TlIn5Br6 (space group C2/m, #12) by HSE06 → calculated band gap 1.7 eV
MgPd4Au4 (space group I4/mmm, #139) by r²SCAN → calculated band gap 0.0 eV
Li2Mn3GeO8 (space group C2/m, #12) by r²SCAN+U → calculated band gap 0.9 eV
Sr5Sb2O2 (space group Ima2, #46) by HSE06 → calculated band gap 2.0 eV
Li4Sr2CaAs4 (space group Immm) by HSE06 → calculated band gap 0.3 eV
BaZnInBi2 (space group C2/m, #12) by HSE06 → calculated band gap 0.0 eV
Na5LaW4O16 (space group I4_1/a, #88) by HSE06 → calculated band gap 6.4 eV
K3Na2TcO6 (space group C2/m, #12) by HSE06 → calculated band gap 2.7 eV
SrZrWO6 (space group P-31c, #163) by HSE06 → calculated band gap 5.1 eV
HgInPSe (space group R3m) by GW (G₀W₀@HSE06) → calculated band gap 0.8 eV
NiSc2NpO8 (space group C2/m, #12) by HSE06 → calculated band gap 1.9 eV
Li4AlOsO6 (space group C2, #5) by HSE06 → calculated band gap 2.8 eV
Ba2Au6InSi (space group R-3m, #166) by r²SCAN → calculated band gap 0.0 eV
pyrochlore Mn2Sc2O7 by GW (G₀W₀@r²SCAN) → calculated band gap 3.2 eV
RbTeF5 (space group Pnma, #62) by HSE06 → calculated band gap 6.6 eV
four-layer hexagonal barium ruthenium trioxide by HSE06 → calculated band gap 0.5 eV